Simulation summary

| Formula | Case | Theory | Remark | Result |
|---|---|---|---|---|
| CoCp(CO)2 adsorbed on α-cristobalite SiO2(101) with 4.9 single silanols per nm² | not dissociated, surface concentration 0.61E14 cm-2 | r²SCAN+rVV10 | this method missed its lab check | energy of adsorption, negative when adsorption is favorable -0.81 eV |
| a-Si3N4 with 4.3 NH2/nm² and 4.3 NH/nm² | reaction N-H* + hexyne → N-(hexyne·H)* (hexyne = 3-hexyne), simulation cell cross-section 1.16 nm² | HSE06-D3(BJ)//r²SCAN+rVV10 | not checked against measurements; its edge-sharing tetrahedra may be unusually reactive; one patch of a glass that a learned potential made; the slab has a lower form | ΔE_r for forming the adsorbed products from the non-interacting reactants -1.65 eV |
| one Cu atom filling a monovacancy 4.0 Å beneath the Rh(110) surface | - | BEEF-vdW on rescaled rev-vdW-DF2 geometries | the same calculation in rev-vdW-DF2 missed its lab check on pure metals | substitutional energy of Cu at the Rh site (μ_Cu and μ_Rh from the pure solids) 0.24 eV; segregation energy E_seg with respect to the same type of site at a depth of 5.2 Å (negative if this site is favoured) 0.00 eV |
| gaseous ZnEt(CF3) | name: ethyl(trifluoromethyl)zinc | B2GP-PLYP-D3(BJ)//ωB97X-D3(BJ) | - | ionization energy without geometry relaxation 9.92 eV |
| bare Ir(111) | C atom (bonded to 3 H and N; one of 8 alike) of intact adsorbed Hf(NMe2)4, coverage 0.98 per nm² | r²SCAN on r²SCAN+rVV10 geometries | - | ground-state q_Bader(C) 0.33 e; Bader charge of C with the core hole (hole charge included) -0.80 e; change in adsorbate Bader electron population from the ground state to the core-hole state (overestimates electron transfer) 0.55; spread of the C 1s initial-state shifts across like atoms (highest minus lowest) 0.35 eV |
| SnO2 (tetragonal, P42/mnm) with 6.25% Ce occupancy of the Sn site (1.7×10²¹ cm⁻³) | periodic array of neutral dopants, at the undoped r2SCAN lattice, site symmetry mmm | r2SCAN | not checked against measurements | mean bond distance between the cerium atom and its first neighbours 2.199 Å; minimum nearest-neighbor bond length d_min of Ce 2.182 Å; length of the longest bond between cerium and its nearest neighbours 2.208 Å; displacement of the Ce atom from its ideal lattice site 0.00 Å; mean radius R_1 of the replaced atom's first coordination shell in the dopant-free host 2.064 Å |
| surface decomposition of Mo(CH3)* to Mo* + CH3* over Mo(321) | - | r²SCAN+rVV10//rev-vdW-DF2 | this method puts whole depositions too far uphill | energy change of the surface reaction, each species adsorbed on its own -0.15 eV |
| amorphous InGaZnO4 | Zn atom (bonded to 4 O; to 5 O without the defect; 3.19 Å from the defect) at an O vacancy holding two H (charge 0; as one H on metal and a hydroxyl; the missing O was bonded to 3 In; nearest metals In at 2.0 Å, In at 2.1 Å, In at 2.3 Å, Zn at 3.0 Å and Zn at 3.2 Å) | r2SCAN | not checked against measurements; a learned potential made the glass; it may ionize in a larger cell; includes a lasting rearrangement of the glass; with the core hole its sign may differ | initial-state chemical shift of the Zn 1s binding energy from its mean in the defect-free film 0.01 eV; initial-state Zn 1s core-level binding energy shift relative to the same atom in the defect-free structure 0.29 eV |
| amorphous HfO2 on amorphous SiO2 (model 2) | Hf atom (bonded to 5 O at 1.91 to 2.38 Å; 1.3 Å into the amorphous HfO2 from the interface) in a stack | PBEsol ΔSCF on HSE06 geometries | atoms' shifts narrowly missed their lab check; one small model of the interface; the frozen core made Hf's shifts 21% too large in test molecules | core-level shift (CLS) of Hf 4f from its mean binding energy at interior sites of the amorphous HfO2 0.20 eV; initial-state contribution to the Hf 4f core-level shift relative to the mean line inside the amorphous HfO2 -0.04 eV; total minus initial-state Hf 4f core-level shift (both relative to the mean line inside the amorphous HfO2) 0.24 eV |
| the reactant complex of the gas-phase oxidative addition CoCp(CO) + SiH2Cl2 → CoH(SiHCl2)Cp(CO) | triplet | ωB97X-D3(BJ) | - | r(Si–H) of the scissile bond 1.47 Å; bond order (Mayer) of the Si–H bond broken on going from reactants to products 0.94; Co–Si separation for the bond created by the reaction 3.43 Å; Mayer bond index of the Co-Si bond that the reaction creates 0.04; Co–H separation for the bond created by the reaction 3.30 Å; Mayer bond index of the Co-H bond that the reaction creates 0.00 |
| surface reaction CHCHCHCHCH(a) → CHCHCHCCH(a) + H(a) on the Si termination of hexagonal MoSi2(10-11) | - | RPBE//rev-vdW-DF2 | not checked against measurements | energy change of the surface reaction, each species adsorbed on its own 0.08 eV |
| gas-phase dissociation nBuSH⁻ (in loosely held pieces) → nPr + CH2SH⁻ | parent molecule: 1-butanethiol | ωB97M-V//ωB97X-D3(BJ) | not checked against measurements; the ion is at best metastable | D(0 K) 2.34 eV |
| Sn(OH)3–OSn(OH)3 + H3O⁺(aq) (Sn–O acid hydrolysis, SnO2 cluster model) | no further explicit waters, etchant at 1 mol/L, hydrolysis | PBE0-D3(BJ)/SMD//B3LYP-D4 | this method missed its lab check; the metal has fewer neighbors than in many solids, so may react far more easily than its film; the metal may hold too few waters; with so few waters the separated reactants lie too high, so the etchant seems too reactive; ωB97M-V's barriers on metals are below measured ones; forms with a further bridge, which can be much lower, were left out | activation free energy at 25 °C (largest rise from the reactants or any earlier minimum) 44.6 kJ/mol; log10 of the Eyring rate constant per bond (s⁻¹) at 25 °C and 1 M etchant 5.0 |
| near-interface V_O, a-Al2O3 on bixbyite In2O3(001) | 2.4 Å into the bixbyite In2O3 from interface 1, total charge +1, reaction: H in the O vacancy → the vacancy + H on a nearby anion | HISS | one path at one site in one model; the products have a lower arrangement; not checked against measurements | reverse barrier 0.91 eV; ΔE = E_final − E_initial 1.09 eV |
| amorphous InZnO_x (In/Zn = 1/1) | In atom (bonded to 5 O at 2.07 to 2.18 Å), no defects, quench #1 | r²SCAN with semicore states | such values missed their lab check, which had only other elements; a learned potential made the glass | ¹¹⁵In quadrupolar coupling constant C_Q 99 MHz |
| Cl_Si at the (101) twin boundary in C54 TiSi2 | areal solute density 1/0.80 nm⁻², indices referred to a cell with a < b < c | PBEsol | not checked against measurements | effect of solute on work of separation, per solute atom, Rice-Wang (positive = cohesion-enhancing, negative = embrittling), without solute rearrangement to other surface sites -3.01 eV |